Simulation summary

[optB88-vdW on rev-vdW-DF2 geometries] bare (100)-oriented TiN surface, ordered monolayer of the alcohol C10H5F17O (R-OH → RO* + ½ H2, R = 1H,1H,2H,2H-perfluorodecyl), molecules packed at 3.2 per nm², 2 to a cell (remark: not checked against measurements): ΔE_rxn per molecule (vs uncoated surface + gas, negative if favourable) = -2.52 eV
[rev-vdW-DF2] the reaction Hf(cyclo[CCHCHCHCH])Cp(NH)* → Hf(cyclo[CCHCHCHCH])(NH)* + (Cp)* on Hf/N-terminated HfN(100) (remark: this method missed its lab check): E_TS − E_IS, with the adsorbed reactant as initial state = 0.91 eV
[HSEsol] α-quartz O₂Si (#154), pair made of an As atom occupying a Si lattice site and a Ga atom occupying a Si lattice site, charge-state-specific ground-state geometry (remark: not checked against measurements): relaxation volume in charge state 0 = 3.8 Å³, formation energy sensitivity to equibiaxial tensile strain in the (001) plane for the defect with charge 0, ∂E_form/∂ε = -10 meV/%, minimum ∂E_form/∂ε over orientations, uniaxial tension along [100] with lateral relaxation, charge state 0 = -18 meV/%, strain derivative of the defect formation energy for uniaxial stress along [100] (tensile strain positive), charge state 0, maximum over defect orientations = 15 meV/%
[r2SCAN+rVV10] OH-covered a-HfO₂ with 6.7 OH sites per nm², reaction O-ZrCl3* + H2O → O-ZrCl2(OH)* + HCl (co-reactant's ligand exchange; following O-H* + ZrCl4 → O-ZrCl3* + HCl; the grafted Zr is bonded to one O and one OH of the surface), calculated in a cell of 1.19 square nanometers (remark: one patch of a glass that a learned potential made; the saddle may be that of another motion): saddle-point distance R(H···Cl) of the bond formed in the reaction = 1.28 Å, saddle-point distance R(Zr···O) of the bond formed in the reaction = 1.94 Å, TS bond length of the scissile O-H bond = 2.74 Å, TS bond length of the scissile Zr-Cl bond = 3.19 Å
[r²SCAN] Zr substituting for Ni in amorphous Ni₅₅W₄₅, unweighted average over sites (remark: not checked against measurements; a learned potential made the glass): formation energy of the substitutional atom, bulk Zr and Ni references = 0.52 eV
[rev-vdW-DF2] reaction SiH3Cl* → SiH3* + Cl* on Si-terminated CoSi2(111) precovered with 2.7 Me-amd per nm², 1.49 nm² cell, Me-amd: N,N'-dimethylacetamidinate (remark: this method missed its lab check on clean surfaces' barriers; the layer has a lower arrangement that the search missed; any barrier to entering the layer is left out; the saddle is mainly another motion than the bond's breaking): E_TS − E(gas-phase reactant) = 0.23 eV
[r2SCAN with half a core hole] low-density non-crystalline InGaZnO₄ (mass density 4.75 g/cm³), O atom (neighbours In at 2.08 Å (which has 4 O), In at 2.09 Å (5 O), In at 2.13 Å (3 O); 2.43 Å from the defect) at an O vacancy (charge 0; the missing O was bonded to 2 In and 1 Ga; nearest metals In at 1.5 Å, Ga at 1.7 Å, Zn at 2.5 Å, In at 2.7 Å and Ga at 3.0 Å) (remark: such values missed their lab check; a learned potential made the glass; includes a lasting rearrangement of the glass): defect-induced shift of the same atom's O K-edge onset = -0.13 eV, change in oxygen K-edge X-ray absorption centroid energy from that of the same atom without the defect = -0.29 eV
[r2SCAN+rVV10] F-terminated Si₀.₅Ge₀.₅(100)-(2×1) with one F per dimer atom, etch step F2(g) → F (on a further Si and a further Ge) + F (on a further Si), with the surface's Si-Ge parted (the first reaction of F2 near the Si-Ge dimer bond of (*GeF)(*Si)2SiF), near the site: one Ge that starts bonded to F at 1.75, Si at 2.40, Si at 2.47 and Ge at 2.44 Å, 1.22 nm² cell (remark: not checked against measurements; one random arrangement of the alloy): adsorption energy E_ads before reaction (negative = exothermic) = -0.25 eV, ΔE (separated reactants → product) = -5.64 eV
[PBEsol on r2SCAN+rVV10 geometries] perovskite SrZrO₃ with 2 Na substituting for Sr and 1 O vacancy per 8 formula units, lowest-energy configuration found, zero stress, space group Pm, pseudocubic axes with a ≤ b ≤ c (remark: not checked against measurements): mean Born effective charge Z*_aa of Sr = 2.43 e, average Born effective charge of Sr along the b axis = 2.41 e, mean Sr Born charge Z* parallel to the c axis = 2.51 e, mean Born effective charge Z*_aa of Na = 1.12 e, average Born effective charge of Na along the b axis = 1.19 e, mean Na Born charge Z* parallel to the c axis = 1.16 e
[r²SCAN] amorphous ternary oxide containing indium and zinc in a mole ratio of 1 to 1, Zn atom (bonded to 4 O; 3.65 Å from the defect) at interstitial H (charge -1; as H on metal; nearest metals In at 1.9 Å, Zn at 2.0 Å, In at 2.2 Å, In at 3.0 Å and In at 3.4 Å) (remark: such values missed their lab check; a learned potential made the glass; usually not the lowest form at this charge; includes a lasting rearrangement of the glass): nuclear quadrupole coupling constant C_Q of ⁶⁷Zn = 18.5 MHz, EFG asymmetry parameter η = 0.43
[HSE06] GaP, Mo atom occupying a Ga lattice site, charge-state-specific ground-state geometry (remark: not checked against measurements): relaxation volume for q = -1, E_F at the VBM = 0.8 Å³, V_rel (q = -1, E_F = CBM) = 4.0 Å³, dΔE_f/dε for (001) in-plane biaxial strain (positive in tension), q = -1, ε_F = 0 at the VBM = -5 meV/%, dE^f/dε under [110] uniaxial tension, charge state -1, E_F = E_V = -2 meV/%
[PBEsol on r2SCAN geometries] single-layer WS₂, recoil ejection of S from the surface, kick 50° from the outward normal at a random open azimuth to the outermost S, which has 3 S-W bonds to the surface, 1.39 nm² cell at 0 K (remark: not checked against measurements): unrelaxed removal energy of neutral S (all atoms fixed) = 6.84 eV
[LC-ωPBE-D3(BJ)/SMD//B3LYP-D4] hydrolysis of the Si–O bond in the SiGe cluster model SiH(GeH₃)₂-OH by H2O in aqueous solution, +3 explicit H2O, pure H2O, associative (remark: this method missed its lab check; in ωB97M-V/SMD it lies below a neighboring minimum, so is no barrier from that side): free energy of TS1 with respect to the isolated reactants at 25 °C (Si–O formation with 2 H transfers) = 89.4 kJ mol⁻¹, ΔG‡ of TS2 (Si–O scission with 2 H transfers, 25 °C) measured from the separated reactants = 88.8 kJ mol⁻¹
[r²SCAN] an N dangling bond (backed by two Si) with added CH3 near the interface of nitrided SiO2 on Si(001), 2.0 Å into the amorphous SiO2 from interface 2 (remark: one site in one model; the site was built around H, so may be tight; a lower structure may be missing; not checked against measurements): E_b(CH₃) relative to the isolated CH₃ radical, E_b > 0 if bound, E_F = E_V of Si = 2.04 eV, energy released on binding a free CH₃ radical, Fermi level at the middle of the Si band gap = 1.66 eV, E_bind (gas-phase CH₃ radical reference, >0 = bound), E_F = E_CBM of Si = 1.28 eV
[LC-ωPBE-D3(BJ)/SMD//B3LYP-D4] the aqueous reaction Br2 + Si2H6 → SiH3Br + SiH3Br, undissociated molecules at 1 mol/L in pure water, no explicit solvent (remark: checked against only a few measurements): reaction Gibbs energy Δ_rG at 25 °C = -274.3 kJ mol⁻¹
[r²SCAN] a-In–Ga–Zn–O with cation ratio In:Ga:Zn = 3:2:1, O atom (bonded to 2 In and 2 Zn; 3.23 Å from the defect) at an O vacancy holding one H (charge -1; as H on metal; the missing O was bonded to 2 In, 1 Ga and 1 Zn; nearest metals Ga at 1.6 Å, In at 2.1 Å, In at 2.2 Å, Zn at 2.9 Å and Zn at 3.0 Å) (remark: not checked against measurements; a learned potential made the glass; it may ionize in a larger cell; metals trap two of the electrons, and in HSE06 such forms are almost never as stable as charge +1; without the cell's charged background, about 0.2 eV higher per unit of positive charge; with the core hole its sign may differ): O 1s binding energy shift without final-state effects, relative to the O average in the defect-free film = -0.37 eV, O 1s binding energy shift in the initial-state approximation, relative to the same atom without the defect = -0.06 eV